crystal; symmetry; system; method; median group velocity of heat-carrying phonons along the direction of lowest thermal conductivity [km/s]; median phonon scattering time for heat-carrying modes in the direction of poorest heat conduction [ps]
BiCr₂GaS₆; P2₁/m; absolute temperature 300 K; r2SCAN; 1.8; 57